Simulation summary

[one-shot HSE06 on r2SCAN+rVV10 orbitals and geometries] isolated slab with 8 metal-atom layers built from bulk P21/c HfO2 in the (011) orientation, -1.5% in-plane biaxial strain, unpassivated (remark: not checked against measurements; the k-mesh can miss a band edge): electron affinity E_vac − EC (bulk EC, avg. of both faces) = 2.10 eV
[HSE06 on r2SCAN+rVV10 geometries] isolated slab with 7 metal-atom layers built from bulk P21/c Hf0.5Zr0.5O2 in the (110) orientation, alternately stacked hafnium and zirconium planes, uncoated (remark: not checked against measurements; the k-mesh can miss a band edge): bulk-referenced EA on the higher-vacuum-level side of the slab = 1.53 eV, E_vac − E_CBM(bulk) at the face with the lower vacuum level = 1.40 eV
[r2SCAN+rVV10] 4-cation-layer unsupported (101) slab of anatase TiO2 (space group I41/amd), 2×1 surface unit cell, area 39 Å², NH3 adsorbed on both sides, 2 on each (remark: not checked against measurements; sensitive to the arrangement of H; the k-mesh can miss a band edge): electron affinity E_vac − EC (bulk EC, avg. of both faces) = 2.19 eV
[one-shot HSE06 on r2SCAN+rVV10 orbitals and geometries] slab model of the tetragonal ZrO2 (100) surface (P42/nmc, free-standing, 7 cation layers), bare slab, Miller indices for a 3.6 × 3.6 × 5.2 Å cell (remark: not checked against measurements; the k-mesh can miss a band edge): electron affinity E_vac − EC (bulk EC, avg. of both faces) = 1.06 eV
[one-shot HSE06 on r2SCAN+rVV10 orbitals and geometries] freestanding GaN thin film with (10-10) orientation and 6 cation layers derived from the wurtzite structure (P63mc), no adsorbates (remark: not checked against measurements; the k-mesh can miss a band edge): electron affinity E_vac − EC (bulk EC, avg. of both faces) = 3.44 eV